DFT results

At the r2SCAN+rVV10 level, a shorted FeCAP made of (001)-oriented Pca21 Hf$_{0.5}$Zr$_{0.5}$O$_{2}$ and (111)-oriented, titanium-terminated TiN electrodes (8 cation planes thick, ordered alloy, rock-salt TiN strained to fit the film, abrupt single-domain model, polarization counted from cubic fluorite, polarized from bottom to top, with one added H atom between cation planes 4 and 5 from the bottom, one per 79 Å², neutral cell) (remark: not checked against measurements; the film became distorted at an interface) shows a defect formation energy of the additional H, from H$_{2}$ at 0 K, without corrections of 2.08 eV, a ΔN$_{e}$ (Bader, defect to bottom electrode's own atoms) of 0.03, a defect-to-top-electrode electron transfer (Bader, electrode atoms only) of 0.01 and a Bader charge of the added H of 0.60 e.